| formula | space group | case | method | result |
|---|---|---|---|---|
| Hf₃VS₈ | - | two-dimensional (2D) nanosheet | PBE | magnetic moment 0.1 μB/atom |
| ordered Mg₀.₂₅Zn₀.₇₅S | Pm, monoclinic | +2.4% axial strain in the [010] direction | RPBE | average volume per atom 22 A^3/atom |